Formula & Space group & Case & Functional & Remark & Result \\
\hline
Ir(111) (clean surface) & - & surface Ir atom (bonded to 9 Ir, and to O of the adsorbate; level with the adsorbate-free surface's top heavy atom) beside intact adsorbed MoOCl4, coverage 0.98 per nm² & RPBE ΔSCF on r²SCAN+rVV10 geometries & its lab check passed, but had no case like this; partly dissociated, with a bond stretched by over 18%; at best metastable, as a reacted form is lower & Ir 4f7/2 binding energy (referenced to the Fermi level, calibrated to one measured line) 60.75 eV; Ir 4f7/2 relative binding energy (substrate line set to zero) -0.06 eV \\
gas-phase dissociative ionization e⁻ + TiF4(NMe3) → TiF3(NMe3) + F⁺ + 2 e⁻ & - & - & B2GP-PLYP-D3(BJ)//ωB97X-D3(BJ) & not checked against measurements & thermodynamic energy threshold E$_{thr}$ at 0 K 22.74 eV \\
gaseous Rh(C2Me2)(CO) & - & name: (2-butyne)(carbonyl)rhodium & ωB97M-V//ωB97X-D3(BJ) & not checked against measurements & adiabatic EA 1.43 eV \\
model SiOCH: methylated a-SiO$_2$, 2.8 Si-CH$_3$ nm⁻², 1.4 OH nm⁻² & - & reaction APTES → C9H22NO3Si* + H* (by N-H scission, opening one of the surface's Si-O bonds; APTES = (3-aminopropyl)triethoxysilane), 1.45 nm² cell, gas at 10 Pa & transition-state theory on optB88-vdW//r²SCAN+rVV10 & r2SCAN+rVV10 missed its lab check on sticking probabilities; one patch of a glass that a learned potential made; the slab may have a lower form; with estimated vibrations & log10[k(250 °C)/s⁻¹] for the adsorbed precursor state reacting -1.3 \\
wurtzite ZnO & P63mc & interstitial Al & r2SCAN & - & QTAIM charge of the Al atom with the defect in the +3 charge state 2.56 e \\
AlN (10$\bar{1}$0) face with all top aluminum sites singly occupied by NH$_2$ and all top nitrogen sites singly occupied by hydrogen & - & Al atom (in C3H9AlNO; bonded to O and N, and to 2 N of the surface) of the adsorbed product of the step N-AlMe(OiPr)* + NH3 → N-Al(NH2)(OiPr)* + CH4 (earlier: AlMe2(OiPr) monomer binds at N-H and loses Me as CH4), coverage 1.08 per nm² & r²SCAN ΔSCF on r²SCAN+rVV10 geometries & its lab check passed, but had no case like this; its calibration, in a metal, may not carry over; the product may have lower forms & Al 2p3/2 core-electron binding energy (CEBE) from the adsorbate-free substrate's vacuum level on a scale anchored to one measured line 77.71 eV \\
the gas-phase ion-pair formation e⁻ + ZrCl3(NSi2H6) → ZrCl2(NSi2H6)⁺ (rearranged) + Cl⁻ + e⁻ & - & - & ωB97M-V//ωB97X-D3(BJ) & not checked against measurements & thermodynamic energy threshold E$_{thr}$ at 0 K 7.82 eV \\
nitrogen substituting for oxygen in amorphous gallium zinc oxide with Ga:Zn = 2:1 & - & at an O site originally bonded to Ga at 1.84 Å, Ga at 1.88 Å, Zn at 1.96 Å & HISS & a learned potential made the glass; not checked against measurements, and a related check on crystals missed; a single hole may be bound too weakly; one site in one model & charge-state transition level (0/+) under the CBM 2.03 eV; charge-state transition level (-/0) under the CBM 1.99 eV; charge-state transition level (0/+) referenced to the VBM 1.77 eV; charge-state transition level (-/0) referenced to the VBM 1.80 eV \\
otherwise H-covered Si(110) & - & reaction GeH3C4H9(g) → GeH2C4H9* + H* (dissociative adsorption) at two bonded surface atoms (bare Si and bare Si), 1.25 nm² cell & rev-vdW-DF2//r²SCAN+rVV10 & r2SCAN+rVV10 missed its lab check on barriers & activation energy from the adsorbed state 0.43 eV; transition state energy with respect to the isolated reactants -0.22 eV; overall barrier height, largest energy difference between any state and a later, higher one 0.43 eV \\
cubic BN & F$\bar{4}$3m & glide on (111) with slip vector 1/2[1$\bar{1}$0], in the shuffle set, under 3% compressive strain along the plane's normal, counting the work against that constant stress & LDA on r²SCAN geometries & not checked against measurements & γ$_{us}$ (normal relaxation only) 8090 mJ/m² \\
4H-SiC(000$\bar{1}$) with single-bilayer steps and hydrogen passivation everywhere but the reaction site & - & reaction SiCl3CH3(g) → SiCl2CH3* + Cl* (dissociative adsorption; SiCl2CH3 goes to the C atom and Cl to the Si atom) at an atom of a step's edge and a top atom bonded to it (bare Si and bare C), 2.62 nm² cell & r²SCAN+rVV10 & - & difference in zero-point energy between the transition state and the adsorbed state 0.01 eV; difference in zero-point energy between the transition state and the separated reactants 0.03 eV; change in zero-point energy on adsorption, before reaction 0.02 eV; ZPE correction to the reaction energy, separated reactants → product 0.06 eV \\
ZrO$_2$ + 6.25 at.% Bi (cation basis), orthorhombic Pbca, antipolar, with 1.56% of O sites empty to balance the dopant charge & - & stress-free, one quasi-random Zr30Bi2O63 cell & r²SCAN+rVV10 & not checked against measurements & E − E_Pca2_1 -7.6 meV per formula unit \\
low-density non-crystalline InGaZnO$_4$ (mass density 5.53 g/cm³) & - & In atom (bonded to 5 O; 2.84 Å from the defect) at an O vacancy holding two H (charge +2; as one H on metal and a hydroxyl; the missing O was bonded to 3 In and 1 Ga; nearest metals Ga at 1.9 Å, In at 2.3 Å, In at 2.4 Å, In at 2.6 Å and In at 3.5 Å) & LAK on r²SCAN geometries & such values missed their lab check, which had only other elements; a learned potential made the glass; includes a lasting rearrangement of the glass & indium-115 quadrupolar coupling C_Q 106 MHz \\
free-standing (101) slab of polar orthorhombic (Pca21) Hf$_{0.5}$Zr$_{0.5}$O$_2$ with 8 cation layers & - & polar axis c, Hf and Zr in alternate planes, at +3% biaxial strain, with 1 × (OH⁻ added on the positive face and H⁺ added on the negative face) per 39 Å² cell & PBEsol on r²SCAN+rVV10 geometries & not checked against measurements & energy of the equally strained parent crystal relative to the unstrained bulk monoclinic (P21/c) phase 119.9 meV per cation \\
H$_2$S on unpassivated NiSi(010) in Pnma notation (short axis = b) & - & coverage 0.89 per nm², intact & vdW-DF2 & the thin slab distorts; the surface is metastable, as it has a lower form; at best metastable, as a reacted form is lower in r2SCAN+rVV10; a bond of the surface opens & length of the shortest adsorbate-to-surface S-Ni bond 2.34 Å \\
monoclinic HfO$_2$ & - & point defect Sn$_{Hf}$, with the pure elements as reservoirs & r²SCAN with HSE06 band edges & not checked against measurements & E$_{form}$ (E$_F$ at midgap) 6.34 eV; stable charge state q at midgap E$_F$ 0.00 e \\
β-Si3N4 & P63/m & Ge on Si's site next to a vacancy of N, charge 0, spin 1/2, on the N site with 3 Si at a mean 1.73 Å, about Cs symmetry, nucleus: N with 2 Si at 1.72 Å and 1 Ge at 1.95 Å, 3.02 Å from the atom with the most spin & PBEsol on HSE06 geometries & - & ¹⁴N isotropic hyperfine coupling constant 17.6 MHz; b(¹⁴N) in A∥ = a + 2b 1.86 MHz; e²Qq/h (¹⁴N) -2.66 MHz; Voronoi atomic spin population ρ 0.042 electrons \\
Mo(110) (clean surface) & - & Cl atom (bonded to Ta) of intact adsorbed TaCl5, coverage 0.89 per nm² & r²SCAN+rVV10 & at best metastable, as a reacted form is lower & Cl–Ta bond length 2.39 Å; vertical position with respect to the top non-H surface atom prior to adsorption 4.7 Å \\
gas-phase reaction MoOF4 + Si(NH2)(OSiH3)3 → Mo(NHSi(OSiH3)3)(OH)F4 & - & second reactant: a molecular model of an amino group on oxide; surface modeled: silicon oxynitride & ωB97M-V//ωB97X-D3(BJ) & - & Eckart tunneling correction factor for the highest transition state at 100 °C 3.7; Eckart tunneling correction factor for the highest transition state at 200 °C 2.1; Eckart tunneling correction factor for the highest transition state at 300 °C 1.6; Eckart tunneling correction factor for the highest transition state at 400 °C 1.4 \\
amorphous In-Ga-Zn-O (In:Ga:Zn = 2:1:2) & - & In atom (bonded to 6 O; 3.74 Å from the defect) at interstitial H (charge -1; as a hydroxyl; nearest metals Ga at 2.4 Å, Zn at 2.4 Å, Zn at 2.6 Å, Zn at 2.7 Å and Zn at 2.9 Å) & r2SCAN & not checked against measurements; a learned potential made the glass; metals trap two of the electrons, and in HSE06 such forms are almost never as stable as charge +1; includes a lasting rearrangement of the glass; without the cell's charged background, about 0.2 eV higher per unit of positive charge; with the core hole its sign may differ & In 1s BE shift (initial state only) vs. mean In BE of the defect-free film 0.03 eV; initial-state indium 1s core-electron binding energy minus that of the same atom without the defect 0.03 eV \\
o-Zr$_3$N$_4$ & - & - & optB88-vdW//rev-vdW-DF2 & not checked against measurements & Gibbs formation energy at 200 °C under 1 bar N$_2$, from solid Zr, harmonic phonons -1.517 eV atom⁻¹; Gibbs formation energy at 300 °C under 1 bar N$_2$, from solid Zr, harmonic phonons -1.464 eV atom⁻¹; Gibbs formation energy at 400 °C under 1 bar N$_2$, from solid Zr, harmonic phonons -1.411 eV atom⁻¹ \\
unsupported 6-cation-layer slab model of the rutile (P42/mnm) TiO$_2$ (101) surface & - & 2×1 cell, with 2 HCl taken up on each face per 50 Å² cell & one-shot HSE06 on r²SCAN+rVV10 orbitals and geometries & not checked against measurements; these methods wrongly put other TiO2 phases below rutile & energy with respect to bulk rutile (P42/mnm) and gas-phase HCl at 0 K 52.0 meV per cation \\
bare W(110) slab & - & reaction [C3H8N]* + HfCp(NMe2)3 → NMe2* + [C3H8N]Hf(C5H5)(NMe2)2* (HfCp(NMe2)3 = (cyclopentadienyl)tris(dimethylamido)hafnium) at a full inhibitor layer of trimethylamine (bound by NMe3 → C3H8N* + ½ H2; 3.4 per nm²), less one molecule per cell,, 1.48 nm² cell & rev-vdW-DF2//r²SCAN+rVV10 & not checked against measurements & TS energy relative to separated reactants 1.96 eV; activation barrier from the adsorbed state 2.88 eV \\
bis(N,N'-diisopropylacetamidinato)manganese adsorbed on bare Cu(111) & - & coverage 0.67 per nm², intact & rev-vdW-DF2 & partly dissociated, with a bond stretched by over 18% & length of the shortest adsorbate-to-surface Mn-Cu bond 2.60 Å \\